Calculated properties

La2YIn9 in No. 123 by r2SCAN meta-GGA => shear modulus 29.8 GPa, Young's modulus 76.0 GPa, Poisson ratio 0.28, density 7.38 g/cm³, hydrostatic bulk modulus 56.3 GPa, universal anisotropy index 0.05
cesium hypophosphite in No. 62 by r2SCAN meta-GGA => shear modulus 3.4 GPa, Young's modulus 9.2 GPa, Poisson ratio 0.37, density 2.96 g/cm³, hydrostatic bulk modulus 10.6 GPa, universal anisotropy index 2.1
ordered CdTe0.5Se0.5 in No. 122 by r2SCAN+rVV10 => shear modulus 14.0 GPa, Young's modulus 38.4 GPa, Poisson ratio 0.37, density 5.71 g/cm³, hydrostatic bulk modulus 48.0 GPa, universal anisotropy index 1.2
C4H9NO4S in Pc by r2SCAN+rVV10 => shear modulus 9.2 GPa, Young's modulus 23.4 GPa, Poisson ratio 0.27, density 1.59 g/cm³, hydrostatic bulk modulus 15.2 GPa, universal anisotropy index 2.0
Zr2RhIr in No. 6 by r2SCAN meta-GGA => shear modulus 37.0 GPa, Young's modulus 104 GPa, Poisson ratio 0.40, density 11 g/cm³, hydrostatic bulk modulus 163 GPa, universal anisotropy index 8.8
C12H12CoN2O6V2 in No. 2 by r2SCAN+rVV10 => shear modulus 11.5 GPa, Young's modulus 29.1 GPa, Poisson ratio 0.27, density 2.03 g/cm³, hydrostatic bulk modulus 15.4 GPa, universal anisotropy index 5.3
scandium metaphosphate in No. 9 by r2SCAN meta-GGA => shear modulus 39.5 GPa, Young's modulus 92.6 GPa, Poisson ratio 0.17, density 2.70 g/cm³, hydrostatic bulk modulus 45.5 GPa, universal anisotropy index 0.42 [experiment: ScP3O9 (I-43d): density 2.53 g/cm³ (calculated from X-ray cell)]
orthorhombic potassium thioantimonate by r2SCAN+rVV10 => shear modulus 5.3 GPa, Young's modulus 14.6 GPa, Poisson ratio 0.37, density 2.69 g/cm³, hydrostatic bulk modulus 19.2 GPa, universal anisotropy index 12
Y3GeSe2 in No. 71 by r2SCAN meta-GGA => shear modulus 51.3 GPa, Young's modulus 126 GPa, Poisson ratio 0.23, density 5.59 g/cm³, hydrostatic bulk modulus 76.3 GPa, universal anisotropy index 0.68
BaSc2O4 in Cmcm by r2SCAN meta-GGA => shear modulus 72.8 GPa, Young's modulus 187 GPa, Poisson ratio 0.28, density 5.12 g/cm³, hydrostatic bulk modulus 144 GPa, universal anisotropy index 0.41
Ag2CdSiO4 in No. 82 by r2SCAN meta-GGA => shear modulus 17.3 GPa, Young's modulus 49.2 GPa, Poisson ratio 0.42, density 6.56 g/cm³, hydrostatic bulk modulus 98.7 GPa, universal anisotropy index 1.8
C18H8N4Se2Te2 in P-1 by r2SCAN+rVV10 => shear modulus 7.1 GPa, Young's modulus 18.5 GPa, Poisson ratio 0.31, density 2.60 g/cm³, hydrostatic bulk modulus 14.8 GPa, universal anisotropy index 2.0
ordered W0.5Mo0.5Pt2 in No. 123 by r2SCAN meta-GGA => shear modulus 116 GPa, Young's modulus 304 GPa, Poisson ratio 0.32, density 19.2 g/cm³, hydrostatic bulk modulus 276 GPa, universal anisotropy index 0.36
CaFeP2O7 in No. 2 by r2SCAN+U => shear modulus 37.5 GPa, Young's modulus 97.7 GPa, Poisson ratio 0.30, density 3.53 g/cm³, hydrostatic bulk modulus 76.4 GPa, universal anisotropy index 1.3
Sc2TiAl9 in No. 123 by r2SCAN meta-GGA => shear modulus 78.3 GPa, Young's modulus 186 GPa, Poisson ratio 0.19, density 3.19 g/cm³, hydrostatic bulk modulus 101 GPa, universal anisotropy index 0.00
CeCdAsO in P4/nmm by r2SCAN meta-GGA => shear modulus 35.6 GPa, Young's modulus 90.7 GPa, Poisson ratio 0.27, density 7.02 g/cm³, hydrostatic bulk modulus 65.8 GPa, universal anisotropy index 0.52